Crystal  Space group  System  Method  Remark  Ionization potential (IP) [eV]
CsAuF6  R-3m  (11-20) surface, 16.1 Å film  HSE12  -  11.0
LiCl  -  (110) surface slab, about 12 Å thick  PBEsol+D3(BJ)  -  5.7
ZrS2  -  selenium replacing sulfur in a sheet, 5.56% Se  MS0  -  6.8
Bi5Sb7  -  (010) film, about 13 Å thick ({11-20} on the underlying hexagonal axes)  BEEF-vdW  -  4.5
CsMgBi(100) surface  P4/nmm  5.0 Å film  HSE12s  -  2.8
SrMnPdAs2  I-4m2  (100) surface, 4.2 Å film  DFT (PBEsol)  -  4.5
InGaS2  P63mc  sheet, 1 layer  r2SCAN+D4  doubtful  6.8
Cd4SSe3(010) surface  C2/m  3.9 Å film  r2SCAN meta-GGA  -  5.5
RbKS(010) surface  Pnma  9.9 Å film  MGGAC  -  3.3
BaV2O6  P21/c  (010) surface, 5.3 Å film  r2SCAN meta-GGA  -  6.7
Ti8Zn(001) surface  I4/mmm  3.9 Å film  r2SCAN meta-GGA  -  3.7
TlGeSbBr6(11-20) surface  P312  7.1 Å film  N12  -  6.0
Cu2HgGeS2Se2(110) surface  Fmm2  11.2 Å film  HSE06 hybrid DFT  -  5.6
In8Te3Se3S2  -  sheet  DFT (PBEsol)  -  5.8
Hf3Pt2Se10  C2/m  two-dimensional crystal, 1 layer  rVV10  -  5.5
pyrite-type PbO2(110) surface  -  3.8 Å film  DFT-LDA  -  7.6
LiTiSi2O6  C2/c  (001) surface, 9.9 Å film  r2SCAN meta-GGA  -  5.8
LiO2Cl  P4_2/ncm  two-dimensional crystal, 2 layers  r2SCAN meta-GGA  -  5.0
Rb2HOCl(010) surface  P2_1/m  8.8 Å film  mTASK  -  4.8
Ba2PbF6  Immm  (100) surface, 4.3 Å film  HISS  -  7.5
Cd5ZnTe6  P31m  (10-10) surface, 13.6 Å film  HSEsol  -  5.8